{"formula": "amorphous SiO2 with 4.1 OH/nm²", "case": "reaction O-H* + Hf(NMe2)4 → O-Hf(NMe2)3* + HNMe2 (Hf(NMe2)4 = tetrakis(dimethylamido)hafnium) at a full inhibitor layer of pivalic acid (bound by tBuCOOH + OH* → C5H9O2* + H2O; 2.8 per nm²), less one molecule per cell,, 10 Pa gas pressure, 1.45 nm² cell", "xc": "transition-state theory on rev-vdW-DF2//r2SCAN+rVV10", "remark": "not checked against measurements; from a constrained structure, not a true saddle; one patch of a glass that a learned potential made; the slab has a lower form; the true top may be higher; with estimated vibrations", "Arrhenius activation energy of the reaction from the adsorbed state (250 °C) [eV]": 0.47, "log10 of the rate constant of the reaction from the adsorbed state in s⁻¹ (250 °C)": 5.4, "log10 of the reverse rate constant in s⁻¹ (250 °C)": 0.1, "log10 of the reaction probability per collision (250 °C)": -6.6}
{"formula": "bare W(110)", "case": "reaction Zr(NMe2)4 → C8H23N4Zr* + H* (by C-H scission; Zr(NMe2)4 = tetrakis(dimethylamido)zirconium) at a full inhibitor layer of butanethiol (bound by BuSH → C4H9* + S* + ½ H2; 2.7 per nm²), 1.48 nm² cell, gas at 10 Pa", "xc": "transition-state theory on r2SCAN+rVV10", "remark": "not checked against measurements; with estimated vibrations", "Arrhenius activation energy of the reaction from the adsorbed state (250 °C) [eV]": 0.22, "log10 of the prefactor of the reaction from the adsorbed state in s⁻¹ (250 °C)": 8.0, "log10 of the rate constant of the reaction from the adsorbed state in s⁻¹ (250 °C)": 5.9, "log10 of the reverse rate constant in s⁻¹ (250 °C)": 10.0, "log10 of the reaction probability per collision (250 °C)": -8.8}
{"formula": "bare Ru(0001)", "case": "reaction Hf(NMe2)4 → C8H23HfN4* + H* (by C-H scission; Hf(NMe2)4 = tetrakis(dimethylamido)hafnium) at a full inhibitor layer of trimethoxy(propyl)silane (bound by Si(nPr)(OMe)3 → SiC6H15O3* + ½ H2; 1.9 per nm²), less one molecule per cell,, 1.57 nm² cell, gas at 10 Pa", "xc": "transition-state theory on rev-vdW-DF2//r2SCAN+rVV10", "remark": "not checked against measurements; an unconfirmed saddle; with estimated vibrations", "Arrhenius activation energy of the reaction from the adsorbed state (250 °C) [eV]": 0.24, "log10 of the rate constant of the reaction from the adsorbed state in s⁻¹ (250 °C)": 10.8, "log10 of the reverse rate constant in s⁻¹ (250 °C)": 5.6, "log10 of the reaction probability per collision (250 °C)": 0.0}
{"formula": "a-Si3N4 with 4.3 NH2/nm² and 4.3 NH/nm²", "case": "reaction N-H* + Ru(dmpd)2 → N-Ru(dmpd)* + Hdmpd (Ru(dmpd)2 = bis(2,4-dimethylpentadienyl)ruthenium) at a full inhibitor layer of acetic acid (bound by AcOH + NH2* → C2H3O2* + NH3; 4.3 per nm²), 10 Pa gas pressure, 1.16 nm² cell", "xc": "transition-state theory on HSE06-D3(BJ)//r2SCAN+rVV10", "remark": "not checked against measurements; a higher saddle may lie on the way; a spectator ligand has slipped on or left its metal; its edge-sharing tetrahedra may be unusually reactive; one patch of a glass that a learned potential made; the slab has a lower form; with estimated vibrations", "Arrhenius activation energy of the reaction from the adsorbed state (250 °C) [eV]": 3.55, "log10 of the rate constant of the reaction from the adsorbed state in s⁻¹ (250 °C)": -21.3, "log10 of the reverse rate constant in s⁻¹ (250 °C)": 8.9, "log10 of the reaction probability per collision (250 °C)": -33.9}
{"formula": "amorphous Al2O3 with 7.2 OH per nm²", "case": "reaction [C6H6N]* + Mo(C6H6)2 → [C6H6N]Mo(C6H6)* + C6H6 at a full inhibitor layer of aniline (bound by aniline + OH* → C6H6N* + H2O; 4.5 per nm²), less one molecule per cell,, 1.11 nm² cell, gas at 10 Pa", "xc": "transition-state theory on r2SCAN+rVV10", "remark": "not checked against measurements; from a constrained structure, not a true saddle; one patch of a glass that a learned potential made; the slab has a lower form; the true top may be higher; with estimated vibrations", "Arrhenius activation energy of the reaction from the adsorbed state (250 °C) [eV]": 2.55, "log10 of the prefactor of the reaction from the adsorbed state in s⁻¹ (250 °C)": 13.5, "log10 of the rate constant of the reaction from the adsorbed state in s⁻¹ (250 °C)": -11.1}
{"formula": "TiN(100) (clean surface)", "case": "reaction MoO2Cl2 → MoO2Cl* + Cl* at a full inhibitor layer of benzotriazole (bound by benzotriazole → C6H4N3* + ½ H2; 5.0 per nm²), 10 Pa gas pressure, 1.78 nm² cell", "xc": "transition-state theory on rev-vdW-DF2//r2SCAN+rVV10", "remark": "not checked against measurements; its electronic state is in doubt; with estimated vibrations", "Arrhenius activation energy of the reaction from the adsorbed state (400 °C) [eV]": 2.98, "log10 of the rate constant of the reaction from the adsorbed state in s⁻¹ (400 °C)": -11.8, "log10 of the reverse rate constant in s⁻¹ (400 °C)": -0.5, "log10 of the forward rate per site in s⁻¹, ignoring the reverse reaction (400 °C)": -22.1}